DFT results

hybrid DFT (HSE06) predicts that ordered In0.75Ga0.25As [Pmm2, no. 25] has a D_calc of 5.485 g/cm³, an average nearest-neighbor distance of 2.556 Å, a unit-cell edge length a of 4.239 Å, a length of lattice vector b of 8.490 Å, a c lattice constant of 6.006 Å and an As–neighbour distance averaged over the 4 closest atoms of 2.600 Å. DFT (r2SCAN) gives YPt3P [P4mm, no. 99] a D(E) averaged from about 0.2 eV below to about 0.2 eV above EF of 0.435 states/eV per atom, a direction-averaged Drude plasma frequency of 4.082 eV, a free-carrier plasma energy in the ab plane of 3.979 eV, an intraband plasma frequency ωp (E ∥ c) of 4.282 eV, a bulk resistivity × MFP, directional mean of 16.70 10⁻¹⁶ Ω m² and a ρ0λ within the basal plane of 16.83 10⁻¹⁶ Ω m². PET-OMat-S (machine-learned potential) predicts that SrCuZnGa [R3m, no. 160] has a modulus of rigidity (Hill average) of 21.06 GPa, an isotropic Young's modulus in the Voigt–Reuss–Hill (VRH) scheme of 54.12 GPa, an elastic stiffness c11 of 95.39 GPa, an elastic stiffness c12 of 36.76 GPa, an elastic stiffness c13 of 15.56 GPa and an elastic stiffness c33 of 64.10 GPa. DFT (r2SCAN) gives AcZn2VN4 [I-42m, no. 121] (+2% uniaxial strain along [001]) a unit-cell edge length a of 5.338 Å, a c lattice constant of 7.496 Å, a D_calc of 7.226 g/cm³, an average nearest-neighbor distance of 1.979 Å, a shortest Zn–neighbor distance in the first coordination shell of 2.089 Å and a longest Zn bond length in the first coordination shell of 2.089 Å. DFT-PBEsol gives MgZn3S2Te2 [C2, no. 5] (-0.8% uniaxial strain along [100]) an atomic volume of 24.1 Å³ per atom. DFT-PBEsol gives LiYAuTl [F-43m] (remark: without LO-TO splitting) an ω_max(Γ) of 307 cm⁻¹. PET-MAD-S 1.6 (machine-learned potential) gives MgCdPb2P4 [I-4] an elastic stiffness c44 of 31.94 GPa, an isotropic Poisson ratio (VRH) of 0.322, an isotropic aggregate VP of 4.064 km/s, a polycrystalline transverse sound velocity of 2.084 km/s and a Debye temperature (elastic) of 232.2 K. hybrid DFT (HSE06) gives Hf3C2F [P-3m1, no. 164] (on the lattice of Hf3C2N) a calculated band-gap energy of 0.00 eV.